Computed values

Calculations on sodalite-type Cd$_4$Al$_6$O$_{12}$Te with hybrid DFT (HSE06) yield a calculated largest E$_g$ near the Fermi energy of 3.870 eV and a calculated highest occupied to lowest unoccupied eigenvalue gap of 3.870 eV.
Calculations on C substituting for P in Al4PAsSb2 (Amm2) (1 in 4) with hybrid DFT (HSE06) (remark: doubtful: it includes the strain energy of another functional's geometry) yield a ΔE$_{sub}$ of 2.97 eV.